Calculations on an oxygen interstitial (Oᵢ) in alpha-quartz SiO₂ (μ_tot(q = +1) = 1 μB, μ_tot(q = 0) = 0 μB, q = +1 in a metastable atomic configuration) with DD-r2SCAN yield a mass-weighted structural difference ΔQ = (Σ mi ΔR_i²)^½ between charge states +1 and 0 of 2.94 amu^½ Å and a maximum displacement of any atom between the q = +1 and q = 0 geometries of 0.35 Å. Calculations on a hydrogen interstitial defect next to a zinc-on-gallium antisite defect (Hᵢ–Zn_Ga) in InGaZnO₄ (P2/m) (ordered cation arrangement, net magnetization 1 μB (q = +1), 0 μB (q = 0)) with HSE06 yield a mass-weighted structural difference ΔQ = (Σ mi ΔR_i²)^½ between charge states +1 and 0 of 2.88 amu^½ Å and a maximum displacement of any atom between the q = +1 and q = 0 geometries of 0.27 Å. With HISS, we obtain for a vacancy of O in Si2N2O (Cmc21) (net spin 1 μB at charge +1 and 0 μB at charge 0) (remark: one charge is never the lowest (negative U)) a mass-weighted structural difference ΔQ = (Σ mi ΔR_i²)^½ between charge states +1 and 0 of 3.06 amu^½ Å and a maximum displacement of any atom between the q = +1 and q = 0 geometries of 0.35 Å. Calculations on a hafnium vacancy (V_Hf) in ferroelectric orthorhombic HfO₂ (μ_tot(q = -3) = 1 μB, μ_tot(q = -4) = 0 μB, q = -4 in a metastable atomic configuration) with DD-r2SCAN (remark: one charge is never the lowest (negative U)) yield a mass-weighted structural difference ΔQ = (Σ mi ΔR_i²)^½ between charge states -3 and -4 of 3.70 amu^½ Å and a maximum displacement of any atom between the q = -3 and q = -4 geometries of 0.27 Å. With HSE06, we obtain for interstitial H near the interface of Si₀.₅Ge₀.₅ on Si(001) with the Si₀.₅Ge₀.₅ coherently strained (d = 4.1 Å into Si from interface 1, 2-fold Si coordination for q = +1, 1-fold for q = -1) (remark: one site in one model; this method missed its lab check; includes rebonding) a mass-weighted atomic displacement on charge capture or emission, ΔQ (+1/-1) of 4.9 amu^½ Å. Calculations on a substitutional iridium impurity at the silicon site (Ir_Si) in beta-Si₃N₄ (net spin moment: 1 μB for charge 0, 2 μB for charge -1) with r2SCAN (remark: the spin is unsure) yield a mass-weighted structural difference ΔQ = (Σ mi ΔR_i²)^½ between charge states 0 and -1 of 1.61 amu^½ Å and a maximum displacement of any atom between the q = 0 and q = -1 geometries of 0.14 Å. With HSE06, we obtain for a substitutional bromine impurity at the oxygen site (Br_O) in alpha-Al₂O₃ (R-3c) (μ_tot(q = +2) = 1 μB, μ_tot(q = +1) = 0 μB, q = +2 in a metastable atomic configuration) (remark: one charge is never the lowest (negative U)) a mass-weighted structural difference ΔQ = (Σ mi ΔR_i²)^½ between charge states +2 and +1 of 2.99 amu^½ Å and a maximum displacement of any atom between the q = +2 and q = +1 geometries of 0.26 Å. Calculations on a vacancy of Ga in zinc-blende GaAs (F-43m) (net spin 2 μB at charge -1 and 1 μB at charge -2) with HISS yield a mass-weighted structural difference ΔQ = (Σ mi ΔR_i²)^½ between charge states -1 and -2 of 3.84 amu^½ Å and a maximum displacement of any atom between the q = -1 and q = -2 geometries of 0.31 Å.